Computed values

Task: estimate the r2SCAN result for the Mg–Li complex (Mg<sub>Ga</sub>–Li<sub>Ga</sub>) in alpha-gallium nitride (μ<sub>tot</sub>(q = 0) = 1 μB, μ<sub>tot</sub>(q = -1) = 2 μB, q = -1 in a metastable atomic configuration) (remark: the spin is unsure; such values missed their lab check).
Answer: reorganisation energy λ for q = 0, starting at the q = -1 equilibrium geometry 0.96 eV, dimensionless Huang–Rhys coupling constant S for the defect relaxing in charge state 0 from its charge -1 geometry 35, effective phonon energy at charge 0, 0/-1 configuration coordinate 24 meV, effective phonon energy at charge -1, 0/-1 configuration coordinate 26 meV and PL FWHM (0 K, hole capture, initial charge -1) 0.41 eV